- cubic Al₃Sc (space group Pm3̄m, No. 221), O atoms randomly occupying interstitial sites, defect-to-lattice-site ratio 5.8:100, frozen ions, orientationally averaged: r2SCAN + Kubo-Greenwood on PBEsol geometries (remark: not checked against measurements) residual resistivity ρ0 84.6 micro-ohm cm, ρ_res/c (c = defect concentration) 15 μΩ cm per % of sites
- cubic IrAl (space group Pm3̄m, No. 221), random vacancies on the Ir sublattice, 6% of Ir sites, equivalent to 2.8 per 100 total lattice sites, no thermal vibrations, isotropic average: LDA + Kubo-Greenwood on PBEsol geometries (remark: not checked against measurements; over 15% unsure, as the sampled cells differ; the extrapolation to zero broadening is over 20% unsure; spin-orbit coupling, which is left out, would probably raise it) residual resistivity ρ0 23.6 micro-ohm cm, ρ_res/c (c = defect concentration) 8.3 μΩ cm per % of sites
- Al₃Ta (amorphous), quenched from the liquid, stationary atoms: r2SCAN + Kubo-Greenwood on PBEsol geometries (remark: this method missed its lab check on glasses; a learned potential made the glass) residual resistivity ρ0 174 micro-ohm cm
- tetragonal Al₃Ti (space group I4/mmm, No. 139), antisite mixing between the sublattices, D0_22 structure, long-range order parameter S = 0.89 (1 = ordered, 0 = random), static lattice, orientationally averaged: r2SCAN + Kubo-Greenwood on PBEsol geometries (remark: not checked against measurements) residual resistivity ρ0 99.4 micro-ohm cm
- cubic Mo (space group Im3̄m, No. 229), random distribution of Al on the Mo sublattice, defect-to-lattice-site ratio 3.0:100, frozen ions, orientationally averaged: r2SCAN + Kubo-Greenwood on PBEsol geometries (remark: not checked against measurements) residual resistivity ρ0 17.8 micro-ohm cm, ρ_res/c (c = defect concentration) 5.9 μΩ cm per % of sites